{"formula": "reaction Rh(MeCp)(chd)* + O* → Rh(cyclo[CH2CHCHCHCHCH])(MeCp)* + OH* on Rh(111)", "case": "chd: 1,3-cyclohexadiene", "xc": "rev-vdW-DF2", "remark": "this method puts whole depositions too far uphill", "reaction energy for separately adsorbed reactants and products [eV]": -2.09}
{"formula": "clean Ru(0001)", "case": "reaction [C2H5O]* + HfI4 → I* + [C2H5O]HfI3 at a full inhibitor layer of ethanol (bound by EtOH → C2H5O* + ½ H2; 5.7 per nm²), supercell area of 1.57 nm²", "xc": "r²SCAN+rVV10", "remark": "not checked against measurements", "E(adsorbed products) − E(separated reactants) [eV]": -1.63}
{"formula": "non-crystalline SiO₂ with 4.1 surface OH groups per square nanometer", "case": "reaction [C2H3O2]* + HfCp(NMe2)3 → NMe2* + [C2H3O2]Hf(C5H5)(NMe2)2 (HfCp(NMe2)3 = (cyclopentadienyl)tris(dimethylamido)hafnium) at a full inhibitor layer of acetic acid (bound by AcOH + OH* → C2H3O2* + H2O; 3.4 per nm²), supercell area of 1.45 nm²", "xc": "ωB97M-V//r²SCAN+rVV10", "remark": "not checked against measurements; one patch of a glass that a learned potential made; the separated products may be too high; the slab has a lower form", "overall energy change of reaction from isolated reactants to isolated products [eV]": -0.50}
{"formula": "SiCl₂I₂_ads → SiCl₂I_ads + I_ads on silicon-terminated tetragonal MoSi₂(112)", "xc": "rev-vdW-DF2", "remark": "not checked against measurements; an adsorbate has partly split", "reaction energy for separately adsorbed reactants and products [eV]": -1.30}
{"formula": "reaction Ir(Cp)* + O* → Ir* + cyclo[CH(O)CHCHCHCH]* on Ir(111)", "xc": "r²SCAN+rVV10//rev-vdW-DF2", "remark": "this method puts whole depositions too far uphill", "reaction energy for separately adsorbed reactants and products [eV]": 1.09}
{"formula": "Si(100)-(2×1), with one H on each dimer atom", "case": "reaction Si-H* + PH2(tBu) → Si-PH(tBu)* + H2 (PH2(tBu) = (tert-butyl)phosphine), 1.18 nm² cell", "xc": "r²SCAN+rVV10", "remark": "not checked against measurements", "overall energy change of reaction from isolated reactants to isolated products [eV]": -0.35}
{"formula": "CH₃C* → CH₃* + C* on Mo(111)", "xc": "RPBE//rev-vdW-DF2", "remark": "not checked against measurements", "reaction energy for separately adsorbed reactants and products [eV]": 0.06}
{"formula": "*CH₂CCHCCH → *CH₂CCHCC + *H on the Al/Ni-terminated NiAl(110) facet", "xc": "RPBE//rev-vdW-DF2", "remark": "not checked against measurements", "reaction energy for separately adsorbed reactants and products [eV]": 0.28}
{"formula": "splitting of CH₃CH* into CH₃* + CH* on the mixed aluminum/scandium-terminated Al₃Sc(111) surface", "xc": "RPBE//rev-vdW-DF2", "remark": "not checked against measurements", "reaction energy for separately adsorbed reactants and products [eV]": 0.67}
{"formula": "non-crystalline Al₂O₃ with 7.2 surface OH groups per square nanometer", "case": "reaction O-H* + Ru(C6H6)(chd) → O-Ru(C6H6)(chd·H)* (Ru(C6H6)(chd) = (benzene)(1,3-cyclohexadiene)ruthenium), supercell area of 1.11 nm²", "xc": "r²SCAN+rVV10", "remark": "not checked against measurements; one patch of a glass that a learned potential made; other bonds change too; the slab has a lower form", "E(adsorbed products) − E(separated reactants) [eV]": -0.91}
{"formula": "cleavage of adsorbed TaNI₂ into adsorbed TaI₂ and one N adatom on the N-terminated (101̄1) face of epsilon-TaN", "xc": "RPBE//rev-vdW-DF2", "remark": "this method puts whole depositions too far uphill", "reaction energy for separately adsorbed reactants and products [eV]": 1.18}
{"formula": "W(OH)(ads) + H(ads) → W(ads) + H₂O(ads) on Si-terminated tetragonal WSi₂(112)", "xc": "rev-vdW-DF2", "remark": "this method puts whole depositions too far uphill", "reaction energy for separately adsorbed reactants and products [eV]": 2.11}